- dissociation of adsorbed CH3NCH2 into adsorbed CH3NCH and H on Cu(111): RPBE//rev-vdW-DF2 reaction barrier measured from the adsorbed reactant 1.25 eV, transition-state level on the energy profile, with the gas-phase reactant as zero 1.22 eV
- 4-atom copper cluster supported on monolayer PtSe2 in the 1T phase, lowest form found, unreacted with the surface: r²SCAN+rVV10 (remark: this method missed its lab check) average adatom–adatom binding energy per atom of the cluster, isolated-adatom reference (positive = attractive) 0.43 eV, per-atom energy with the bulk metal as zero 1.58 eV, binding energy per atom relative to free atoms (positive = bound) 2.56 eV, energy to split into supported clusters of 2 and 2 atoms 1.26 eV